Computed values

[PBEsol] Ca3Zn (space group P4/mmm): energy of formation = -0.11 eV per atom
[PET-OMat-S (machine-learned potential)] C1 Cd1 Hf1 Zr1 (space group C2/m), 2 + 2 superlattice: energy of formation = -0.61 eV per atom
[PET-OMat-S (machine-learned potential)] Mn1 Mo2 Ti1 V4 (space group Pmmm), 1 + 1 superlattice: energy of formation = -0.07 eV per atom
[r2SCAN] Co1 Fe6 Mn1 Ni2 Pd2 (space group Pm), 2 + 2 superlattice (remark: doubtful: it includes the strain energy of another functional's geometry): energy of formation = 0.04 eV per atom
[revTPSS] N2 Sc1 Y1 (space group P4/mmm), 1 + 1 superlattice: energy of formation = -1.83 eV per atom
[HSE06] Ba2 K1 P2 Rb1 (space group P-4m2), 1 + 1 superlattice: energy of formation = -0.74 eV per atom
[r2SCAN] C1 Cd2 Si1 Ti4 (space group P2/c), 2 + 2 superlattice: energy of formation = -0.36 eV per atom
[PBEsol] Co10CuPd (space group P-6m2), 2 + 2 superlattice: energy of formation = 0.06 eV per atom